rock-salt TiN by GFN1-xTB (tight binding) -> shear modulus (Hill average) 103.7 GPa, Young's modulus (Hill average) 271.4 GPa, elastic constant C11 376.6 GPa, elastic constant C12 167.7 GPa, elastic constant C44 103.1 GPa; vs lab value: shear modulus 192 GPa (cubic), Young's modulus 350 GPa, C11 625 GPa (cubic), C12 165 GPa (cubic), C44 163 GPa (cubic)
Zr<sub>2</sub>Ag [I4/mmm] by LAK -> density of states within about 0.2 eV of the Fermi level 0.519 states/eV per atom, mean Fermi velocity 4.501 10⁵ m/s
AlZrCN [P4/mmm], biaxial ε<sub>∥</sub> = -1.5%, (001) plane by PBEsol -> density of states within about 0.2 eV of the Fermi level 0.245 states/eV per atom, energy relative to the unstrained cell 8.805 meV/atom, mean in-plane stress, positive in tension -8.666 GPa
Hf<sub>3</sub>S<sub>5</sub>Se, two-dimensional crystal, in-plane ε<sub>xx</sub> = ε<sub>yy</sub> = -0.75% by RPBE -> hole mass (harmonic mean over directions) 0.262 m_e, energy relative to the unstrained cell 1.705 meV/atom, mean in-plane stress, positive in tension -0.690 N/m
AgLiSe [P4/mmm], constrained to the InLiSe lattice by WC -> density of states within about 0.2 eV of the Fermi level 0.357 states/eV per atom, mean Fermi velocity 5.063 10⁵ m/s
FeCo<sub>2</sub> [C2/m], biaxial ε<sub>∥</sub> = -1.5%, (001) plane by PW91 -> net moment 1.91 μB/atom
2H-CuAlO2 [P63/mmc], -3% uniaxial strain along [0001] by HSE06 -> calculated smallest direct gap 3.967 eV
In<sub>6</sub>TeSe<sub>2</sub>S<sub>3</sub> [Cm], [100] axis strained uniaxially by -1.2% by LDA (remark: doubtful: it includes the strain energy of another functional's geometry) -> energy relative to the unstrained cell -1.030 meV/atom
Co<sub>2</sub>AgAu [P-6m2], [1-100] axis strained uniaxially by +0.75% by PBEsol -> net moment 0.91 μB/atom
HfWN<sub>2</sub> [P4/mmm] by r2SCAN -> volume 10.8 Å³/atom
ordered W<sub>0.5</sub>Mo<sub>0.5</sub>S<sub>1.75</sub>Se<sub>0.25</sub> [Pm], biaxial ε<sub>∥</sub> = -2.4%, (001) plane by r²SCAN+D3(BJ) -> longest distance from S to its first shell of neighbours 2.395 Å, strain normal to the (001) plane 0.963 %
Ga2AlAs2Sb [Imm2], -0.75% uniaxial strain along [100] by LDA -> energy relative to the unstrained cell 0.480 meV/atom, uniaxial stress, positive in tension -0.803 GPa
Sr<sub>2</sub>FeNbO<sub>6</sub> [P4/mmm], biaxial ε<sub>∥</sub> = +1.5%, (110) plane by PBEsol -> volume 12.5 Å³/atom
ZrVS<sub>2</sub>Se<sub>2</sub> [P-3m1] by PBEsol -> net moment 0.18 μB/atom
PbSiCSn [P3m1] by PBE -> volume 23.0 Å³/atom
Ga8Se5S3 [P3m1] by PBE+D3(BJ) -> volume 23.3 Å³/atom